With RPBE, we obtain for Ru substituting for Al at the Σ3 (111)[1-10] symmetric tilt grain boundary in CsCl-type NiAl (one solute atom per 0.57 nm²) (remark: not checked against measurements) a solute-induced change in the work of separation per solute atom in the Rice-Wang model, solute staying where cleavage leaves it (negative = embrittling) of 0.81 eV.
With harmonic transition-state theory on r²SCAN+rVV10//rev-vdW-DF2, we obtain for the reaction cyclo[CH2CH2CHCHCH]* → CpH* + H* on Si-terminated C54-TiSi2(111) (remark: the same calculation in rev-vdW-DF2 missed its lab check on barriers) a log10 k_fwd (s⁻¹) at 200 °C of 5.8, a log10 k_fwd (s⁻¹) at 300 °C of 7.0, a log10 k_fwd (s⁻¹) at 400 °C of 7.9 and a log10 of the reverse rate constant in s⁻¹ at 300 °C, per site at unit coverages of 9.5.
Calculations on the gas-phase reaction Sn(OiPr)4 → Sn(OH)(OiPr)3 + propene with PBE0-D3(BJ) yield a modulus of the imaginary harmonic frequency of the transition structure of 1700 cm-1, a C···H separation in the TS structure for the bond undergoing scission of 1.317 Å, an O···C separation in the TS structure for the bond undergoing scission of 2.019 Å and an interatomic distance between oxygen and hydrogen in the transition state, for the bond that forms of 1.326 Å.
Calculations on H2O adsorbed on Si-terminated HfSi(210) (axes b < c < a) with optB88-vdW//rev-vdW-DF2 (remark: the same calculation in rev-vdW-DF2 missed its lab check on binding energies) yield an adsorption Gibbs free energy ΔG_ads(T, p) at T = 200 °C and p = 10 Pa, harmonic approximation of 0.12 eV, an adsorption Gibbs free energy ΔG_ads(T, p) at T = 300 °C and p = 10 Pa, harmonic approximation of 0.33 eV and an adsorption Gibbs free energy ΔG_ads(T, p) at T = 400 °C and p = 10 Pa, harmonic approximation of 0.55 eV.